Calculated properties

At the AM05 level, Zr2SrBaO6 (#38) (-1.2% uniaxial deformation along [001]) shows an average electron effective mass of 0.56 m_e.
At the DFT (PBEsol) level, cubic SrCl2 ((001) in-plane biaxial strain of -2%) (remark: doubtful) shows an average electron effective mass of 0.39 m_e.
According to DFT (PBEsol), ordered In0.4Al0.6N (#160) ((0001) in-plane biaxial strain of +2%) has an average electron effective mass of 0.16 m_e.
According to DFT (PBEsol), Sr3HfZrO7 (I4mm) has an average electron effective mass of 0.52 m_e.
At the GFN1-xTB (tight binding) level, GeSi2N4 (#6) (remark: doubtful) shows an average electron effective mass of 1.32 m_e.
At the AM05 level, a sheet of W2S3Se shows an average electron effective mass of 0.37 m_e.
At the GLLB-SC level, ZnCd2MgTe4 (#8) (under +4.5% shear between [100] and [010]) shows an average electron effective mass of 0.12 m_e.
According to DFT (PBEsol), VTa3O10 (#6) (under 10 GPa pressure) (remark: doubtful) has an average electron effective mass of 2.11 m_e.
At the DFT (PBE) level, Ta2O5 (Pmm2) (-1.5% uniaxial strain along [100]) shows an average electron effective mass of 0.57 m_e.
At the DFT (PBE) level, In4SiGe3O14 (R-3m) shows an average electron effective mass of 0.19 m_e.
At the RPBE level, InAsAlN3 (P21) (remark: doubtful) shows an average electron effective mass of 0.61 m_e.
According to DFT (PBEsol), Ga2S2Te (I41md) (+3.6% biaxial strain in the (001) plane, other dimensions held) has an average electron effective mass of 0.21 m_e.
At the DFT (PBEsol) level, ZnSnSSe (#160) shows an average electron effective mass of 0.48 m_e.
At the DFT (PBEsol) level, GaInPAs (#24) (-1.5% uniaxial deformation along [010]) shows an average electron effective mass of 0.03 m_e.
Experimentally, unstrained WO3 (P21/c) has an electron mass of 0.9 m_e (298 K, approximate value). According to vdW-DF-cx, WO3 (#221) (-4.5% [001] uniaxial strain, lateral dimensions fixed) (remark: doubtful) has an average electron effective mass of 0.22 m_e.
At the DFT (PBEsol) level, Mg2Zn3O5 (R3m) shows an average electron effective mass of 0.23 m_e.
At the DFT (PBE) level, ordered Ge0.5Si0.5O2 (#5) shows an average electron effective mass of 0.59 m_e.
At the DFT (PBEsol) level, AgNa5F6 (#10) shows an average electron effective mass of 0.68 m_e.
According to rev-vdW-DF2, PtTiZrSe6 (#146) (with the lattice vectors of ZrSnPtSe6) (remark: doubtful: the gap is so narrow that the bands may be inverted) has an average electron effective mass of 2.16 m_e.
At the DFT (PBE) level, Y2ScGaN4 (R3m) shows an average electron effective mass of 0.30 m_e.
In the lab, unstrained SiC (α, P63mc) shows an electron mass of 0.6 m_e (averaged effective mass). At the DFT (PBEsol) level, 8H-SiC (P63mc) (+1.6% biaxial strain in the (10-10) plane) shows an average electron effective mass of 0.38 m_e.
According to DFT (PBE), GeHfO4 (#65) has an average electron effective mass of 0.33 m_e.
Experimentally, unstrained TiO2 (anatase, I41/amd) has an electron mass of 1 m_e (smallest effective mass, slightly oxygen-deficient). At the DFT (PBEsol) level, TiO2(B) ((001) in-plane biaxial strain of -1.5%) shows an average electron effective mass of 1.78 m_e.
At the DFT (PBEsol) level, TiZrSn2O6 (#160) shows an average electron effective mass of 1.34 m_e.